## one O2 molecule on free-standing monolayer 1H-MoS2 with one Mo vacancy, at the vdW adsorption minimum
RPBE-D3(0) on r²SCAN+rVV10 geometries results
remark: the molecule can also react with the sheet
total spin magnetic moment: 2 μB

## gaseous GeH3SCH3
ωB97X-D3(BJ) results
μ: 1.50 D

## clean monoclinic HfO2(001) surface, C atom (in CHO2; bonded to H and 2 O) of reacted HCOOH (split into CHO2 (on Hf) and H (on O)), θ = 0.95 nm⁻²
HSE06 ΔSCF on r²SCAN+rVV10 geometries results
remark: not checked against measurements; the surface is metastable, as it has a lower form; other products may be lower; less sure, as electrons probably drifted into a level that the hole pulls down
E_B(C 1s) − E_B(C 1s of gaseous HCOOH, site bonded to H and 2 O): -0.69 eV

## InP (indium monophosphide) (space group F-43m), ordered alloy with Mg substituting for 1 of 8 In atoms, charge-neutral In7MgP8 cell with F-43m symmetry, under [111] uniaxial tensile stress, remaining stresses zero
r²SCAN results
transverse strain ε_[1-10] under an applied tensile strain of 1%: -0.3 %
transverse strain ε_[1-10] under an applied tensile strain of 2.5%: -0.7 %
transverse strain ε_[1-10] under an applied tensile strain of 5%: -1.3 %
transverse strain ε_[1-10] under an applied tensile strain of 7.5%: -1.9 %
transverse strain ε_[1-10] under an applied tensile strain of 10%: -2.3 %
transverse strain ε_[1-10] under an applied tensile strain of 12.5%: -2.5 %

## Cu-site W at the Al-terminated θ-CuAl2(001)–BLG coincidence interface, lowest-energy site, 1 solute per 1.08 nm², 3:20 surface-cell match, 15° rotation, graphene strained 3.5% and -0.4%
r²SCAN+rVV10 results
remark: an idealized interface, with no sites tried inside the graphene
smallest W-Al spacing around the W solute: 2.54 angstrom
smallest W-Cu spacing around the W solute: 2.61 angstrom
W solute charge from Bader analysis: -3.69 e
Voronoi atomic volume of segregated W: 15.1 Å3

## TaN (tantalum(III) nitride) (space group P-6m2), Bi substituting for N, chemical potentials bounded by the elemental phases or spontaneous vacancy formation, competing compounds not considered
optB86b-vdW on r²SCAN geometries results
remark: not checked against measurements
defect formation energy of dissolved Bi, Ta-rich chemical potentials, bulk Bi reference: 11.04 eV
defect formation energy of dissolved Bi, N-rich chemical potentials, bulk Bi reference: 13.71 eV

## the aqueous cleavage of the Si-N bond of Si(NH2)2(OH)-NH2 (a cluster model of silicon nitride) by H2PO4⁻, 3 further explicit waters, etchant at 1 mol/L, associative path
B3LYP-D4/C-PCM results
remark: this method missed its lab check; ωB97M-V's Si-N barriers are far below those from measured etch rates
ΔG at 25 °C from the lower to the upper of the two points defining the ωB97M-V barrier: 23.5 kJ/mol

## low-cristobalite SiO2(101) carrying 4.9 single (Q³) SiOH groups per 100 Å², reaction O-H* + Si(OEt)4 + H2O → O-Si(OEt)3* + EtOH + H2O (first ligand exchange), slab area 1.63 nm² per cell
transition-state theory on HSE06-D3(BJ)//r²SCAN+rVV10 with a ωB97M-V cluster correction results
remark: r2SCAN+rVV10 missed its lab check on barriers; a higher saddle may lie on the way
log10 of the rate constant (s⁻¹) for reaction from the adsorbed state at 100 °C: -5.4
log10 of the rate constant (s⁻¹) for reaction from the adsorbed state at 200 °C: -1.8
log10 of the rate constant (s⁻¹) for reaction from the adsorbed state at 300 °C: 0.5
log10 of the rate constant (s⁻¹) for reaction from the adsorbed state at 400 °C: 2.1